Computed values

isolated system of one neutral rubidium atom and one neutral molybdenum atom, lowest electronic state found, head-on collision, by centre-of-mass energy by scalar-relativistic ωB97M-V (remark: not checked against measurements) -> distance of closest approach (at 1 eV) 2.344 Å, distance of closest approach (at 3 eV) 2.081 Å, distance of closest approach (at 10 eV) 1.744 Å, distance of closest approach (at 30 eV) 1.465 Å, distance of closest approach (at 100 eV) 1.165 Å, distance of closest approach (at 300 eV) 0.907 Å